PET-OMat-S (machine-learned potential) run on Co2GaGe2 (P-3m1) finished: formation energy per atom = -0.20 eV/atom
r2SCAN+SOC run on ScZn₃ (Fm-3m) finished: D(E) averaged from about 0.2 eV below to about 0.2 eV above E_F = 0.285 states/eV per atom, mean carrier speed at the Fermi energy = 8.296 10⁵ m/s
r2SCAN+D3(BJ) run on LiGaSSe (R3m) finished: mean atomic volume = 19.2 Å^3/atom
r2SCAN+rVV10 run on chalcopyrite CdSnSb₂, -1.2% biaxial strain in the (100) plane finished: mean atomic volume = 34.0 Å^3/atom
HSE06 run on HfSeH₂ (R3m), on the lattice of HfSH2 finished: computed E_g^dir = 1.243 eV
HSE06 run on RaAu₂Cl₆ (Immm) finished: mean atomic volume = 29.3 Å^3/atom
PET-OMAD-S (machine-learned potential) run on aluminum monoxycarbide (I-42d) finished: elastic stiffness constant C44 = 111.0 GPa, polycrystalline Poisson's ratio ν (Hill average) = 0.297
HSEsol run on calcium metaniobate (C2/m), -0.5% biaxial strain in the (001) plane finished: computed E_g^dir = 5.343 eV, strain energy = 0.492 meV per atom, mean in-plane stress (negative in compression) = -1.186 GPa
r²SCAN run on GaAl₅N₆ (P3m1), -1% uniaxial strain along [0001] finished: strain energy = 1.523 meV per atom, σ (uniaxial, tension positive) = -4.440 GPa
r²SCAN run on Ga₇PSb₆ (I-4m2) finished: formation energy per atom = -0.24 eV/atom
HSE06 run on RbGdIn₂I₆ (R3) finished: mean atomic volume = 49.9 Å^3/atom
r²SCAN run on Ga₃GeCN₃ (Pm), at 4.5 GPa finished: unit-cell parameter a = 5.177 angstrom, lattice constant b = 3.171 angstrom, cell length c = 5.490 angstrom, D_calc = 6.187 g/cm³, mean distance to the closest neighbouring atom = 1.918 angstrom, shortest N nearest-neighbour distance = 1.891 angstrom